First-principles data

* Sr2CuInO3S (space group P4/nmm), +1.6% biaxial strain in the (001) plane: AM05 mean atomic volume 16.3 A^3/atom